Relaxed structures from a DFT study of interstitial O near the interface of Si2N2O on Si(001)

They can include metastable forms and reference structures, such as a clean host or a free molecule. Learned potentials proposed many of the starting structures, and made any amorphous part.

A periodic cell (H8N50O26Si161, charge -2), relaxed in r2SCAN:
245
Lattice="11.5491 0 0 0 11.5491 0 -0.0578 0.2343 28.0609" pbc="T T T"
O 7.366 7.581 0.075
N 11.288 0.087 0.24
N 8.093 11.361 0.325
N 3.415 3.296 0.366
Si 9.445 3.908 0.576
Si 6.48 11.369 0.743
Si 1.316 0.279 0.931
Si 5.029 3.636 0.925
Si 5.918 7.629 0.888
Si 1.357 7.759 0.922
Si 10.465 7.821 1.029
Si 9.602 0.038 1.067
Si 1.98 3.995 1.117
Si 9.618 5.832 2.03
Si 5.72 1.745 2.108
Si 1.888 9.776 2.092
Si 9.491 2.082 2.188
Si 5.586 5.67 2.157
Si 5.894 9.589 2.186
Si 9.775 9.651 2.348
Si 1.614 2.067 2.422
Si 1.904 5.952 2.355
Si 7.645 5.784 3.427
Si 3.863 9.699 3.446
Si 3.754 1.906 3.497
Si 7.586 1.975 3.538
Si 11.45 5.761 3.586
Si 7.766 9.582 3.597
Si 11.292 2.042 3.73
Si 3.822 5.907 3.668
Si 0.102 9.703 3.686
Si 3.808 3.868 4.869
Si 7.651 3.905 4.874
Si 7.667 7.667 4.919
Si 3.797 11.581 4.897
Si 7.678 11.576 4.891
Si 11.489 0.076 5.015
Si 11.459 3.935 5.044
Si 11.53 7.721 4.953
Si 3.833 7.844 4.95
Si 5.742 0.055 6.247
Si 5.729 3.925 6.239
Si 1.9 0.067 6.305
Si 1.908 3.891 6.274
Si 9.52 3.922 6.325
Si 1.907 7.74 6.312
Si 9.585 7.723 6.307
Si 5.755 7.77 6.308
Si 9.552 11.586 6.327
Si 5.75 2.001 7.605
Si 1.925 5.796 7.645
Si 5.723 5.817 7.645
Si 1.912 1.993 7.656
Si 9.569 1.986 7.66
Si 9.57 5.816 7.694
Si 1.881 9.685 7.656
Si 5.75 9.713 7.652
Si 9.559 9.665 7.677
Si 3.84 2.019 8.994
Si 7.648 2.002 9.011
Si 11.516 1.996 8.994
Si -0.009 5.783 8.993
Si 3.817 5.799 9.027
Si 7.638 5.82 9.034
Si 3.82 9.708 9.013
Si 7.644 9.714 9.048
Si 11.512 9.683 9.016
Si -0.009 7.715 10.316
Si 3.82 7.748 10.326
Si 3.833 0.121 10.362
Si 7.655 0.114 10.403
Si 11.523 0.088 10.358
Si -0.016 3.887 10.406
Si 3.816 3.893 10.428
Si 7.658 3.893 10.419
Si 7.637 7.759 10.354
Si 9.606 7.729 11.633
Si 9.609 0.106 11.726
Si 1.907 0.164 11.715
Si 5.715 7.723 11.703
Si 1.909 7.759 11.681
Si 5.725 0.127 11.77
Si 1.888 3.896 11.816
Si 5.734 3.877 11.798
Si 9.607 3.89 11.772
Si 1.902 9.741 12.942
Si 9.626 9.656 12.944
Si 5.695 9.673 12.98
Si 5.752 5.817 13.114
Si 1.919 5.878 13.104
Si 9.576 5.865 13.059
Si 9.658 1.98 13.184
Si 1.886 1.996 13.258
Si 5.724 2.01 13.257
Si 7.669 9.537 14.197
Si 3.77 9.704 14.326
Si 0.004 9.834 14.275
Si 11.498 6.008 14.386
Si 7.736 1.941 14.532
Si 3.85 5.816 14.494
Si 7.683 5.78 14.472
Si -0.028 2.048 14.696
Si 3.788 1.996 14.699
Si 7.66 11.363 15.578
Si 3.786 7.815 15.711
Si 7.613 7.752 15.737
Si -0.005 8.013 15.67
Si 0.011 4.211 15.845
Si 7.832 3.895 15.908
Si 3.795 11.451 15.891
Si 11.45 11.498 15.941
Si 3.805 4.024 16.064
Si 9.574 8.226 16.913
Si 5.838 10.7 16.871
Si 1.876 7.892 17.086
Si 5.659 8.19 17.056
Si 9.367 11.123 17.147
Si 5.887 3.698 17.201
Si 9.758 4.432 17.329
Si 1.814 4.679 17.318
Si 1.845 11.124 17.26
O 9.28 1.036 17.934
N 1.713 6.334 18.031
N 1.946 9.468 17.983
N 9.108 9.599 18.043
N 6.059 2.217 18.222
H 10.136 3.356 18.269
O 5.327 7.294 18.43
O 1.522 3.528 18.465
Si 9.8 6.596 18.483
N 1.955 0.684 18.596
N 6.295 4.719 18.595
Si 6.14 0.517 18.683
N 8.274 7.159 19.082
Si 8.855 1.496 19.424
Si 1.759 2.237 19.406
Si 5.513 6.001 19.424
Si 6.641 3.281 19.464
Si 8.316 8.855 19.478
N 4.865 11.221 19.588
Si 3.331 0.366 19.722
Si 1.149 6.583 19.697
N 11.052 7.067 19.659
Si 1.679 9.484 19.692
N 7.498 0.503 19.789
N 3.401 2.078 19.95
N 8.251 3.058 19.881
H 7.926 6.684 19.911
O 6.84 9.406 19.94
N 4.128 5.162 20.007
O 0.087 9.683 19.966
O 10.168 1.228 20.335
N 2.127 7.946 20.357
N 2.521 10.665 20.622
Si 4.142 3.432 20.671
Si 10.879 8.446 20.72
O 5.735 3.132 20.818
N 1.375 5.332 20.777
O 6.294 6.495 20.82
Si 5.523 10.027 20.754
N 0.847 2.523 20.904
N 9.251 8.773 20.927
Si 3.026 5.494 21.263
N 4.753 8.598 21.427
Si 7.491 0.351 21.503
Si 10.871 2.114 21.513
Si 8.445 3.304 21.612
O 10.059 3.536 21.692
Si 1.37 3.92 21.793
Si 3.103 8.156 21.84
N 3.088 3.895 21.884
N 6.034 11.169 21.977
H 7.71 4.478 22.056
Si 5.934 7.457 22.12
O 0.031 8.361 22.186
N 8.747 10.998 22.183
N 8.058 1.781 22.324
Si 2.443 10.817 22.306
N 3.066 6.603 22.537
Si 8.704 9.33 22.451
O 3.633 0.248 22.692
N 7.211 8.468 22.747
O 1.081 11.413 22.883
N 2.67 9.305 23.021
N 10.77 1.451 23.111
Si 5.152 0.362 23.241
Si 9.167 0.759 23.24
N 5.159 2.072 23.422
N 0.82 4.319 23.4
N 5.401 6.395 23.462
H 6.026 2.572 23.586
H 6.926 8.669 23.706
Si 11.132 8.22 23.753
Si 0.767 1.089 23.916
O 7.949 6.018 23.919
N 10.575 6.646 23.878
N 9.729 9.228 23.894
N 2.144 2.146 23.968
Si 3.794 5.981 24.019
Si 3.835 2.589 24.359
Si 11.384 5.252 24.373
N 3.473 4.319 24.472
Si 6.517 5.933 24.637
Si 1.851 3.719 24.686
Si 2.262 9.444 24.684
N 8.516 11.652 24.703
Si 9.272 6.065 24.811
N 5.402 11.35 24.827
O 8.434 2.81 24.929
N 0.916 8.328 24.868
N 10.018 4.574 25.03
H 1.915 10.812 24.958
H 5.414 10.366 25.056
O 6.329 4.457 25.232
Si 9.11 10.129 25.241
O 0.394 0.687 25.444
N 3.254 6.859 25.402
Si 8.227 1.418 25.756
N 0.797 5.565 25.809
O 6.431 7.087 25.795
O 3.486 9.354 25.804
Si 1.556 7.051 25.87
N 4.03 1.971 25.999
O 7.896 9.289 25.954
Si 5.325 0.854 26.206
Si 9.565 3.414 26.207
O 8.969 6.903 26.177
N 1.574 3.223 26.329
O 10.264 10.484 26.307
N 6.688 1.861 26.375
Si 10.857 0.45 26.635
N 9.705 1.678 26.583
Si 6.785 3.591 26.575
Si 7.671 7.803 26.563
Si 3.58 7.981 26.682
Si 2.849 2.39 27.156
Si 0.702 4.412 27.208
N 8.28 4.002 27.278
N 2.01 7.701 27.406
N 10.687 3.986 27.539
O 5.327 11.473 27.547
O 5.697 4.189 27.591
H 10.002 8.272 27.69
O 2.313 0.977 27.809
O 4.73 8.024 27.769

A periodic cell (H8N50O26Si161, charge -2), relaxed in r2SCAN:
245
Lattice="11.5491 0 0 0 11.5491 0 -0.0578 0.2343 28.0609" pbc="T T T"
N 11.291 0.279 0.021
O 7.337 7.401 0.096
N 3.485 3.383 0.371
Si 9.488 3.836 0.666
Si 6.511 11.485 0.662
Si 9.716 0.058 0.844
Si 1.292 0.376 0.778
Si 5.88 7.618 0.832
Si 5.088 3.724 0.923
Si 1.335 7.768 0.9
Si 10.452 7.762 0.973
Si 2.036 4.037 1.132
Si 9.623 5.812 2.044
Si 1.861 9.841 1.98
Si 5.778 1.81 2.091
Si 5.945 9.635 2.076
Si 9.516 1.993 2.2
Si 5.568 5.72 2.188
Si 9.748 9.666 2.179
Si 1.63 2.076 2.371
Si 1.9 5.988 2.362
Si 3.866 9.751 3.337
Si 7.645 5.797 3.42
Si 3.768 1.91 3.454
Si 7.786 9.611 3.527
Si 7.615 1.971 3.551
Si 11.454 5.764 3.589
Si 0.069 9.743 3.57
Si 11.33 2.035 3.713
Si 3.805 5.923 3.685
Si 3.811 3.869 4.852
Si 7.662 3.918 4.869
Si 7.683 7.699 4.88
Si 11.518 7.767 4.891
Si 3.847 7.9 4.895
Si 3.811 11.586 4.855
Si 7.686 11.569 4.882
Si 11.495 0.066 4.98
Si 11.462 3.933 5.033
Si 5.744 0.053 6.229
Si 5.732 3.927 6.225
Si 1.91 0.064 6.271
Si 1.912 3.889 6.261
Si 9.528 3.931 6.322
Si 9.595 7.749 6.281
Si 1.908 7.784 6.255
Si 5.762 7.8 6.27
Si 9.566 11.591 6.312
Si 1.913 1.988 7.637
Si 5.753 2.002 7.59
Si 1.928 5.825 7.6
Si 5.728 5.838 7.614
Si 1.888 9.696 7.643
Si 5.755 9.719 7.644
Si 9.572 1.99 7.652
Si 9.579 5.838 7.676
Si 9.569 9.676 7.671
Si 3.841 2.019 8.981
Si 7.649 2.005 9.001
Si 11.522 1.999 8.987
Si 0.003 5.803 8.977
Si 3.818 5.819 9.001
Si 7.641 5.835 9.014
Si 3.824 9.713 9.007
Si 7.65 9.723 9.042
Si 11.522 9.691 9.013
Si 0.001 7.725 10.323
Si 3.824 7.756 10.326
Si -0.02 0.095 10.36
Si 3.835 0.125 10.359
Si 7.657 0.12 10.4
Si -0.008 3.899 10.394
Si 3.816 3.904 10.407
Si 7.657 3.903 10.403
Si 7.641 7.767 10.351
Si 9.608 7.736 11.638
Si 9.612 0.111 11.725
Si 1.914 0.167 11.722
Si 5.721 7.73 11.707
Si 1.919 7.765 11.697
Si 5.727 0.132 11.77
Si 1.896 3.902 11.814
Si 5.733 3.885 11.79
Si 9.608 3.897 11.76
Si 5.701 9.682 12.989
Si 9.624 9.665 12.954
Si 1.91 9.751 12.963
Si 5.75 5.821 13.117
Si 1.929 5.876 13.121
Si 9.572 5.864 13.06
Si 9.657 1.986 13.181
Si 1.897 2.001 13.267
Si 5.725 2.014 13.259
Si 7.669 9.557 14.219
Si 3.784 9.712 14.347
Si 0.001 9.84 14.288
Si 11.493 6.002 14.389
Si 7.738 1.94 14.538
Si 3.862 5.809 14.523
Si 7.678 5.78 14.48
Si -0.028 2.049 14.695
Si 3.798 1.993 14.722
Si 7.662 11.375 15.623
Si 3.786 7.82 15.728
Si 7.604 7.759 15.739
Si -0.02 8.008 15.67
Si 7.83 3.889 15.917
Si 0.012 4.204 15.852
Si 3.818 11.449 15.931
Si 11.443 11.507 15.957
Si 3.835 4.011 16.108
Si 9.561 8.227 16.922
Si 5.862 10.713 16.958
Si 1.857 7.888 17.087
Si 5.661 8.195 17.073
Si 9.371 11.127 17.201
Si 5.928 3.652 17.274
Si 9.75 4.422 17.329
Si 1.816 4.671 17.327
Si 1.841 11.129 17.27
O 9.293 1.007 18.036
N 1.695 6.328 18.026
N 1.897 9.464 17.978
N 9.104 9.588 18.064
N 6.135 2.188 18.31
H 10.082 3.344 18.281
O 5.334 7.261 18.417
O 1.509 3.524 18.468
Si 9.779 6.583 18.475
N 1.964 0.69 18.596
N 6.344 4.694 18.646
Si 6.214 0.497 18.823
N 8.259 7.147 19.081
Si 1.754 2.238 19.42
Si 5.522 5.984 19.429
Si 8.892 1.453 19.546
Si 8.299 8.84 19.506
Si 6.688 3.272 19.554
N 11.025 7.048 19.647
Si 3.342 0.364 19.738
Si 1.124 6.577 19.694
Si 1.637 9.474 19.689
N 4.895 11.243 19.684
N 3.404 2.083 19.941
H 7.923 6.666 19.911
O 6.813 9.38 19.927
N 7.566 0.452 19.955
N 8.272 3.006 20.017
N 4.117 5.155 19.975
O 0.053 9.651 20.018
N 2.105 7.936 20.34
O 10.208 1.202 20.447
N 2.496 10.65 20.585
Si 4.14 3.436 20.664
Si 10.833 8.402 20.741
N 1.363 5.334 20.78
O 6.269 6.492 20.832
Si 5.567 10.034 20.821
N 0.854 2.533 20.916
O 5.726 3.152 20.867
N 9.208 8.744 20.962
Si 3.022 5.501 21.237
N 4.727 8.614 21.444
Si 10.896 2.13 21.61
Si 7.64 0.316 21.714
O 10.086 3.567 21.738
Si 8.486 3.225 21.76
Si 1.374 3.924 21.792
Si 3.076 8.164 21.818
N 3.09 3.912 21.873
Si 5.897 7.459 22.122
N 6.137 11.125 22.061
H 7.702 4.379 22.183
O -0.033 8.207 22.199
Si 2.452 10.816 22.267
N 8.865 10.924 22.395
O 3.698 0.219 22.534
N 3.061 6.61 22.511
Si 8.694 9.242 22.54
N 8.188 1.73 22.565
N 7.137 8.482 22.738
O 1.149 11.481 22.861
N 2.598 9.3 22.997
Si 5.159 0.337 23.217
N 10.881 1.589 23.216
N 5.233 2.045 23.405
N 0.866 4.288 23.446
H 6.139 2.488 23.501
N 5.376 6.394 23.468
Si 9.39 0.561 23.604
H 6.802 8.775 23.658
O 7.926 6.023 23.849
Si 11.034 8.017 23.752
Si 0.863 1.119 23.936
N 2.291 2.139 23.947
N 10.53 6.414 23.878
Si 3.774 5.994 23.993
N 9.593 8.888 23.985
Si 3.941 2.632 24.316
N 3.55 4.337 24.428
Si 11.311 5.051 24.428
Si 1.955 3.678 24.643
Si 6.515 5.931 24.612
Si 2.121 9.366 24.641
O 10.486 11.17 24.56
Si 9.203 5.899 24.792
N 0.839 8.19 24.828
N 5.195 11.362 24.826
N 8.189 11.442 24.949
N 9.863 4.298 24.991
H 1.653 10.674 24.984
H 5.184 10.393 25.107
O 6.523 4.424 25.215
Si 9.224 10.055 25.294
N 3.169 6.778 25.41
O 0.717 0.87 25.56
O 3.379 9.297 25.743
O 6.411 7.043 25.795
N 0.576 5.564 25.911
Si 1.464 6.977 25.875
N 4.14 2.132 25.998
Si 5.356 0.953 26.09
O 8.046 9.127 26.108
N 9.697 1.648 26.193
N 6.785 1.934 26.188
O 8.897 6.605 26.226
Si 10.894 0.316 26.265
Si 8.149 0.895 26.321
N 1.68 3.325 26.316
Si 9.729 3.325 26.388
Si 6.842 3.592 26.6
Si 7.699 7.662 26.585
Si 3.509 7.944 26.644
O 10.194 10.363 26.646
Si 2.941 2.482 27.14
Si 0.751 4.416 27.238
N 8.358 3.824 27.335
N 1.956 7.661 27.395
O 5.39 11.619 27.472
O 5.797 4.274 27.602
H 9.999 8.071 27.621
N 10.775 3.854 27.653
O 4.684 8.023 27.72
O 2.428 1.069 27.801
N 8.079 0.298 28.021

A periodic cell (H8N50O26Si161), relaxed in r2SCAN:
245
Lattice="11.5491 0 0 0 11.5491 0 -0.0578 0.2343 28.0609" pbc="T T T"
O 7.32 7.482 0.076
N 11.338 0.25 0.168
Si 9.534 3.95 0.682
Si 6.564 11.51 0.715
Si 1.397 0.336 0.895
N 3.886 3.045 0.908
Si 5.879 7.615 0.877
Si 1.359 7.738 0.897
Si 9.713 0.108 0.992
Si 10.479 7.802 0.994
Si 5.443 3.674 1.179
Si 2.344 3.825 1.257
Si 1.92 9.782 2.019
Si 9.658 5.866 2.094
Si 5.97 9.636 2.096
Si 9.611 2.08 2.24
Si 9.773 9.674 2.248
Si 6.024 1.734 2.284
Si 5.702 5.745 2.289
Si 1.939 5.895 2.286
Si 1.768 1.965 2.537
Si 3.914 9.73 3.385
Si 3.929 1.831 3.548
Si 7.731 5.821 3.519
Si 11.524 5.736 3.587
Si 7.809 9.599 3.571
Si 0.118 9.73 3.607
Si 7.811 1.934 3.709
Si 3.836 5.871 3.673
Si 11.407 2.005 3.773
Si 3.877 3.833 4.878
Si 7.736 3.921 4.941
Si 0.025 7.739 4.903
Si 3.879 7.85 4.901
Si 3.891 11.531 4.944
Si 7.736 7.708 4.951
Si 7.786 11.519 4.976
Si -0.005 11.585 5.035
Si 11.517 3.923 5.058
Si 1.968 3.869 6.276
Si 5.783 3.914 6.26
Si 9.66 7.737 6.315
Si 1.951 7.764 6.275
Si 5.789 7.773 6.294
Si 1.963 11.591 6.313
Si 5.819 11.567 6.291
Si 9.597 3.923 6.369
Si 9.644 11.541 6.394
Si 5.79 1.986 7.616
Si 1.967 5.805 7.613
Si 5.763 5.821 7.642
Si 1.948 1.975 7.659
Si 9.617 1.972 7.682
Si 9.626 5.829 7.708
Si 9.631 9.635 7.733
Si 1.926 9.672 7.67
Si 5.797 9.683 7.681
Si 0.01 1.984 9.01
Si 3.872 2.008 8.997
Si 7.684 1.992 9.016
Si 0.045 5.787 8.996
Si 3.847 5.804 9.016
Si 7.677 5.82 9.029
Si 3.857 9.697 9.029
Si 0.024 9.665 9.057
Si 7.689 9.689 9.068
Si 0.032 7.699 10.346
Si 3.842 7.738 10.339
Si 3.853 0.115 10.368
Si 7.676 0.104 10.402
Si 0.014 3.886 10.406
Si 3.833 3.893 10.418
Si 7.679 3.889 10.411
Si 7.664 7.742 10.369
Si 0.004 11.63 10.377
Si 9.628 7.715 11.642
Si 9.623 0.101 11.724
Si 1.93 0.16 11.73
Si 1.938 7.749 11.709
Si 5.738 7.714 11.709
Si 5.744 0.125 11.767
Si 1.909 3.893 11.82
Si 5.75 3.876 11.788
Si 9.623 3.886 11.763
Si 9.62 9.652 12.938
Si 1.908 9.739 12.956
Si 5.704 9.673 12.971
Si 5.758 5.808 13.114
Si 1.927 5.865 13.122
Si 9.574 5.85 13.06
Si 9.656 1.977 13.175
Si 1.895 1.995 13.265
Si 5.729 2.008 13.251
Si 7.664 9.541 14.199
Si 3.785 9.706 14.321
Si -0.013 9.84 14.265
Si 11.486 5.999 14.383
Si 7.735 1.938 14.53
Si 3.86 5.806 14.5
Si 7.679 5.769 14.476
Si 3.795 1.993 14.701
Si 11.511 2.047 14.686
Si 11.497 8.015 15.647
Si 7.644 11.365 15.588
Si 7.579 7.75 15.726
Si 3.779 7.816 15.697
Si -0.023 4.2 15.841
Si 7.813 3.883 15.915
Si 3.797 11.447 15.89
Si 11.413 11.505 15.93
Si 3.804 4.016 16.07
Si 9.527 8.238 16.903
Si 5.832 10.69 16.894
Si 1.84 7.9 17.023
Si 5.635 8.178 17.06
Si 5.876 3.672 17.225
Si 1.814 11.112 17.209
Si 9.337 11.126 17.169
Si 9.723 4.426 17.335
Si 1.788 4.67 17.281
N 1.884 9.464 17.942
O 9.229 1.011 18.006
N 1.667 6.346 17.958
N 9.064 9.6 18.056
N 6.034 2.192 18.259
H 10.066 3.364 18.306
O 1.493 3.512 18.427
O 5.3 7.269 18.428
Si 9.728 6.605 18.458
N 1.911 0.656 18.557
N 6.279 4.69 18.628
Si 6.109 0.495 18.725
N 8.221 7.172 19.099
Si 1.691 2.2 19.344
Si 5.48 5.98 19.421
Si 8.787 1.447 19.493
Si 6.582 3.255 19.511
Si 8.257 8.867 19.487
Si 1.082 6.633 19.588
N 10.986 7.111 19.611
Si 1.613 9.494 19.644
N 4.816 11.213 19.604
Si 3.279 0.351 19.692
N 7.431 0.481 19.891
N 3.323 2.056 19.934
H 7.885 6.688 19.927
N 8.184 3.009 19.964
N 4.084 5.144 19.991
O 6.777 9.405 19.956
O 0.033 9.704 19.982
N 2.065 7.952 20.298
O 10.045 1.124 20.458
N 1.305 5.353 20.616
N 2.47 10.651 20.584
Si 4.051 3.415 20.651
Si 10.813 8.459 20.705
N 0.71 2.497 20.81
O 6.242 6.47 20.835
Si 5.464 10.027 20.769
O 5.643 3.109 20.85
N 9.189 8.817 20.951
Si 2.93 5.487 21.188
N 4.685 8.581 21.412
Si 7.411 0.36 21.612
Si 10.794 2.049 21.562
Si 1.208 3.958 21.568
Si 8.373 3.27 21.676
O 9.985 3.472 21.753
N 2.924 3.886 21.806
Si 3.027 8.137 21.775
N 5.94 11.174 22.028
H 7.652 4.459 22.108
Si 5.851 7.444 22.104
O -0.045 8.293 22.173
Si 2.372 10.778 22.259
N 8.627 10.996 22.352
N 7.964 1.793 22.502
N 2.952 6.582 22.477
Si 8.621 9.314 22.489
O 3.539 0.213 22.688
N 7.101 8.488 22.748
O 0.988 11.361 22.812
N 2.597 9.265 22.97
N 10.704 1.413 23.196
N 0.623 4.325 23.15
Si 5.031 0.391 23.253
Si 9.07 0.737 23.408
N 5.04 2.106 23.477
H 5.92 2.603 23.527
N 5.274 6.36 23.453
H 6.699 8.855 23.613
Si 11.053 8.153 23.73
N 10.439 6.577 23.85
Si 0.73 1 23.887
N 2.139 2.037 23.928
O 7.829 6.069 23.851
N 9.672 9.179 23.928
Si 3.647 5.978 23.965
Si 1.655 3.607 24.276
Si 11.218 5.144 24.274
Si 3.745 2.644 24.438
N 3.229 4.315 24.425
Si 6.421 5.992 24.62
Si 2.224 9.401 24.628
Si 9.13 6.013 24.765
N 0.837 8.331 24.832
N 9.778 4.426 24.945
H 1.969 10.789 24.876
N 5.264 11.449 24.876
N 8.462 11.62 24.916
H 5.09 10.503 25.194
O 6.415 4.519 25.297
Si 9.124 10.078 25.294
O 0.505 0.563 25.429
N 3.146 6.823 25.372
O 0.626 3.238 25.535
N 0.598 5.64 25.7
Si 1.447 7.06 25.829
O 6.343 7.169 25.751
O 3.455 9.299 25.765
Si 5.364 1.068 26.131
N 4.085 2.233 26.108
O 7.963 9.249 26.09
N 6.833 2.012 26.172
O 8.851 6.764 26.18
N 9.776 1.777 26.328
Si 8.231 1.031 26.386
Si 9.745 3.485 26.379
O 10.291 10.509 26.352
Si 10.932 0.478 26.554
Si 6.856 3.677 26.643
Si 7.621 7.752 26.57
Si 3.517 7.925 26.655
Si 0.663 4.306 26.783
N 8.382 3.935 27.343
N 1.939 7.683 27.364
Si 3.143 2.571 27.508
O 5.416 11.774 27.537
N 2.029 3.907 27.601
N 10.804 4.082 27.633
H 10.014 8.14 27.64
O 5.829 4.259 27.715
O 2.387 1.127 27.799
O 4.651 7.941 27.78
N 8.141 0.319 28.016

A periodic cell (H8N50O26Si161), relaxed in r2SCAN:
245
Lattice="11.5491 0 0 0 11.5491 0 -0.0578 0.2343 28.0609" pbc="T T T"
O 7.368 7.442 0.082
N 11.406 0.134 0.205
Si 9.564 3.9 0.648
Si 6.612 11.439 0.745
N 3.903 3.036 0.906
Si 5.912 7.599 0.852
Si 1.368 7.666 0.883
Si 9.764 0.051 1.016
Si 1.454 0.199 0.957
Si 10.489 7.753 0.999
Si 5.479 3.637 1.142
Si 2.308 3.712 1.196
Si 9.651 5.812 2.078
Si 5.999 9.583 2.123
Si 1.943 9.672 2.067
Si 9.644 2.043 2.23
Si 5.709 5.712 2.248
Si 1.919 5.798 2.232
Si 6.047 1.698 2.27
Si 9.8 9.62 2.27
Si 1.786 1.888 2.547
Si 3.941 9.667 3.406
Si 3.953 1.786 3.543
Si 7.73 5.792 3.502
Si 11.52 5.683 3.566
Si 3.828 5.807 3.621
Si 7.835 9.558 3.59
Si 0.134 9.665 3.636
Si 7.836 1.896 3.695
Si 11.422 1.955 3.776
Si 3.89 3.792 4.863
Si 7.744 3.889 4.923
Si 0.034 7.673 4.91
Si 3.883 7.776 4.888
Si 3.906 11.488 4.943
Si 11.529 3.881 5.049
Si 7.744 7.662 4.955
Si 0.011 11.54 5.041
Si 7.798 11.49 4.976
Si 5.794 3.884 6.247
Si 1.98 3.84 6.266
Si 1.961 7.721 6.275
Si 5.792 7.728 6.288
Si 9.667 7.694 6.318
Si 5.831 11.536 6.289
Si 1.978 11.558 6.315
Si 9.605 3.895 6.356
Si 9.656 11.512 6.394
Si 5.797 1.961 7.609
Si 1.976 5.771 7.615
Si 5.772 5.785 7.64
Si 9.625 1.949 7.674
Si 1.956 1.95 7.653
Si 9.634 5.794 7.709
Si 1.935 9.638 7.666
Si 5.8 9.648 7.672
Si 9.638 9.604 7.727
Si 0.016 1.969 9.004
Si 3.878 1.993 8.99
Si 7.69 1.978 9.006
Si 0.052 5.766 8.997
Si 3.856 5.782 9.016
Si 7.684 5.796 9.028
Si 3.864 9.675 9.026
Si 0.03 9.644 9.052
Si 7.694 9.666 9.058
Si 0.034 7.682 10.346
Si 3.848 7.721 10.337
Si 3.856 0.101 10.359
Si 7.68 0.09 10.386
Si 0.017 3.869 10.408
Si 3.838 3.876 10.417
Si 7.684 3.872 10.41
Si 7.671 7.724 10.361
Si 0.005 11.616 10.37
Si 9.628 7.709 11.643
Si 9.62 0.097 11.717
Si 1.933 0.156 11.72
Si 1.943 7.743 11.706
Si 5.747 7.707 11.702
Si 5.75 0.125 11.752
Si 1.914 3.887 11.818
Si 5.755 3.87 11.786
Si 9.625 3.88 11.765
Si 1.909 9.739 12.95
Si 9.614 9.652 12.935
Si 5.711 9.677 12.951
Si 5.764 5.806 13.108
Si 9.572 5.847 13.063
Si 1.928 5.862 13.121
Si 5.734 2.006 13.244
Si 9.653 1.974 13.177
Si 1.898 1.991 13.26
Si 7.656 9.552 14.199
Si 3.797 9.722 14.299
Si -0.016 9.858 14.254
Si 11.486 6.011 14.382
Si 7.73 1.943 14.536
Si 3.867 5.818 14.493
Si 7.676 5.771 14.485
Si 3.801 1.997 14.693
Si 11.513 2.055 14.679
Si 11.487 8.038 15.637
Si 7.639 11.373 15.597
Si 3.788 7.84 15.676
Si 7.557 7.761 15.722
Si -0.024 4.21 15.836
Si 7.804 3.887 15.933
Si 3.809 11.453 15.879
Si 11.412 11.52 15.928
Si 3.822 4.026 16.058
Si 9.505 8.273 16.878
Si 5.83 10.699 16.913
Si 1.849 7.954 16.987
Si 5.618 8.182 17.073
Si 1.807 4.701 17.241
Si 1.825 11.131 17.188
Si 9.336 11.15 17.175
Si 5.872 3.672 17.259
Si 9.722 4.441 17.334
N 1.699 6.389 17.906
O 9.229 1.035 18.021
N 1.88 9.498 17.95
N 9.058 9.621 18.055
N 6.021 2.198 18.306
H 10.057 3.405 18.34
O 1.538 3.562 18.416
Si 9.707 6.636 18.415
O 5.249 7.253 18.428
N 1.95 0.689 18.525
N 6.236 4.687 18.676
Si 6.111 0.497 18.754
N 8.207 7.19 19.084
Si 1.688 2.221 19.296
Si 5.441 5.988 19.446
Si 8.778 1.449 19.512
Si 1.083 6.732 19.492
N 10.989 7.18 19.524
Si 8.251 8.886 19.487
Si 6.561 3.258 19.564
N 4.814 11.243 19.642
Si 3.278 0.38 19.709
Si 1.618 9.543 19.659
N 7.438 0.475 19.915
H 7.871 6.695 19.904
N 3.288 2.086 19.974
N 8.166 3.008 20.009
O 6.767 9.418 19.961
O 0.046 9.731 20.035
N 4.032 5.143 20.051
N 2.092 7.987 20.278
O 10.018 1.081 20.489
N 1.251 5.447 20.529
N 2.44 10.719 20.61
N 0.62 2.531 20.685
Si 4.019 3.441 20.661
Si 10.814 8.458 20.697
O 6.209 6.504 20.833
Si 5.481 10.066 20.806
O 5.6 3.132 20.903
N 9.195 8.823 20.938
Si 2.838 5.555 21.185
Si 0.89 4.068 21.37
N 4.683 8.634 21.45
Si 7.46 0.353 21.645
Si 10.792 1.995 21.578
Si 8.4 3.27 21.718
O 10.029 3.467 21.722
N 2.755 3.906 21.773
Si 3.025 8.189 21.785
Si 5.881 7.501 22.108
O 11.497 8.158 22.14
N 5.975 11.207 22.057
H 7.695 4.465 22.16
Si 2.365 10.859 22.297
N 8.686 10.991 22.378
N 8.009 1.788 22.536
N 2.978 6.611 22.487
Si 8.675 9.303 22.498
O 3.585 0.234 22.71
N 7.125 8.544 22.722
O 1.069 11.577 22.884
N 0.65 4.286 23.046
N 2.516 9.312 22.957
N 10.718 1.452 23.243
Si 5.067 0.407 23.3
Si 2.196 3.729 23.404
Si 9.106 0.724 23.46
N 5.363 6.457 23.456
N 5.07 2.11 23.596
H 5.936 2.631 23.576
H 6.747 8.877 23.611
Si 11.087 7.956 23.714
O 7.9 6.143 23.817
N 10.572 6.37 23.89
N 9.732 9.063 23.904
Si 0.771 1.193 24.006
N 2.22 2.191 24.046
Si 3.777 6.065 23.97
N 3.486 4.377 24.287
Si 11.282 4.818 24.414
Si 3.827 2.686 24.641
Si 6.514 6.01 24.612
Si 2.134 9.351 24.631
Si 9.196 5.934 24.738
N 0.876 8.163 24.8
N 9.663 4.321 24.91
H 1.687 10.668 24.934
N 5.299 11.398 24.895
N 8.526 11.54 24.941
H 5.076 10.456 25.194
O 6.511 4.519 25.273
Si 9.237 10 25.28
N 3.24 6.799 25.404
O 0.649 0.676 25.533
O 0.115 3.221 25.47
N 0.739 5.486 25.716
O 3.409 9.307 25.723
Si 1.515 6.936 25.832
O 6.419 7.161 25.765
O 8.103 9.193 26.13
Si 5.457 0.999 26.154
N 6.907 1.95 26.164
N 4.174 2.163 26.217
O 8.918 6.686 26.172
Si 9.917 3.372 26.335
O 10.467 10.437 26.26
Si 8.286 0.947 26.429
N 9.824 1.654 26.412
Si 11.021 0.414 26.587
Si 6.963 3.635 26.613
Si 7.72 7.696 26.584
Si 0.683 4.126 26.733
Si 3.536 7.958 26.65
N 8.476 3.832 27.321
N 1.973 7.646 27.355
N 1.997 3.593 27.543
O 5.495 11.685 27.542
Si 3.2 2.39 27.591
H 10.024 8.126 27.649
N 10.864 4.062 27.683
O 5.898 4.181 27.68
O 4.696 8.018 27.75
O 2.54 0.913 27.911
N 8.184 11.773 28.05
